Computed values

crystal  symmetry  system  method  remark  result
CoCrNi₂  P4/mmm, No. 123  lattice fixed to that of CrCoPt₂  WC  -  total magnetic moment per atom 1.28 μ_B/atom
Al₃Ga₃S₃SeTe₂  P31m, No. 157  -  r2SCAN+rVV10  -  formation energy referenced to the P3m1 phases of GaAlTeS and GaAlSeS -1.694 meV/atom
NiRh₂  Immm, No. 71  -  HSE12s  -  mean density of states in a window of roughly ±0.2 eV centred on E_F 0.934 states/eV per atom; mean magnitude of the group velocity on the Fermi surface 3.734 10⁵ m/s
Cu₂MgY  P4/mmm, No. 123  lattice fixed to that of MgScCu₂  PBEsol+SOC  -  computed band gap 0.00 eV
S₄Se₂V₂Zr  P3̄m1, No. 164  -2.25% (0001) biaxial strain  DFT (LDA)  -  computed band gap 0.00 eV
FeIr₃  P4/mmm, No. 123  -  MACE-MPA-0 (machine-learned potential)  -  atomic volume 14.0 Å³ per atom
Sc2MgZn  P4/mmm  -  SCAN  doubtful  mean magnitude of the group velocity on the Fermi surface 2.325 10⁵ m/s
CoCuTiW  Pmmm, No. 47  [001] axis strained uniaxially by +1%  DFT-r2SCAN  -  softest optical mode frequency at q = 0 (negative if unstable) 136.6 cm⁻¹